Calculated properties

crystal & symmetry & functional & remark & E_form [eV/atom] & experimental value \\
\hline
Ti3P-type Ta3Si & - & r2SCAN+SOC & doubtful: it includes the strain energy of another functional's geometry & -0.5 & formation enthalpy -154 kJ/mol (298 K) \\
Nb3W3C2N4 & Cm & r2SCAN+rVV10 & doubtful: it includes the strain energy of another functional's geometry & -0.7 & - \\
La2Mn3AuSi4 & P-4m2, no. 115 & DFT (LDA) & - & -0.5 & - \\
CeOTe & F-43m, no. 216 & MACE-MPA-0 (machine-learned potential) & - & -1.4 & - \\